First-principles data

rhombohedral ZrZnO3 (R3c) was studied in DFT-LDA, where its calculated max. energy gap near EF equals 3.855 eV and its calculated gap between the highest occupied and lowest unoccupied levels equals 3.855 eV. Within GGA-PBE, trigonal NiFe2 (P-3m1) is found to have a net spin moment of 1.97 Bohr magnetons per atom. Within GGA-PBE, V_Ba× in trigonal Ba3N (P-31m) (24-atom host supercell, Ba-rich regime) is found to have an E_f of 0.77 eV. C54 TiSi2 was studied in GGA-PBEsol, where its formation energy from the elements equals -0.67 eV per atom. Experimentally, it has a formation enthalpy of -42.9 kcal/mol, or -0.62 eV/atom (orthorhombic). V_O× (4-fold site) in baddeleyite-type HfO2 (24-atom host supercell, Hf-rich regime) was studied in r²SCAN (remark: doubtful: it includes the strain energy of another functional's geometry), where its E_f equals 1.11 eV. Within SCAN, a sheet of 4H-SnS2 (P63mc) (1 layer) is found to have a CBM depth below vacuum of 5.21 eV. In experiments on SnS2 (P-3m1), the electron affinity is 4.2 eV. In_Ca in orthorhombic CaF2 (Pnma) (site fraction 1/8) was studied in GGA-PBE, where its total spin magnetic moment of the cell equals 1 μB and its maximum local spin moment equals 0.485 μB. Pb substituting for Ag in Ag2Ta2S3Te3 (Amm2) (1 in 6) was studied in r²SCAN, where its electronic density of states near the Fermi level (within about 0.4 eV) equals 0.197 states/eV per atom. The (010) surface of TiMo (Cmmm) (9.2 Å film) was studied in EAM (force field), where its surface formation energy equals 1.76 J m⁻². Within PBE+D3(BJ), V_Se× (site 4 of 4) in trigonal Ga3InSe4 (P3m1) (vs. pure elements, 32 atoms/cell) is found to have an E_f of 1.85 eV. monoclinic CoFeMo3CrB4 (Pm) was studied in SevenNet-l3i5 (machine-learned potential), where its formation energy from the elements equals -0.41 eV per atom. The (110) facet of B2 LaMg (Pm-3m) (14.0 Å thin film) was studied in r²SCAN (remark: doubtful: it includes the strain energy of another functional's geometry), where its surface formation energy equals 0.85 J m⁻². The (100) facet of tetragonal BiY2O2 (I4/mmm) (7.8 Å thin film) was studied in r²SCAN, where its electronic density of states near the Fermi level (within about 0.2 eV) equals 0.217 states/eV per atom. Within SevenNet-l3i5 (machine-learned potential), the (100) facet of tetragonal RhO2 (P4_2/mnm) (11.2 Å thin film) is found to have a surface formation energy of 1.45 J m⁻². Within GGA-PBE, Sn_Al (site 2 of 3) in trigonal Al3Ga3As5Sb (P3m1) (site fraction 1/12) (remark: doubtful) is found to have a ΔE_sub of 1.24 eV. Within rVV10, a 2D sheet of rhombohedral GeGa2Te4 (R3m) (2-layer) is found to have a mean nearest-neighbor separation of 2.833 Å, a geometric thickness (center to center of the outermost atoms) of 24.04 Å and a mean interlayer distance of 13.57 Å.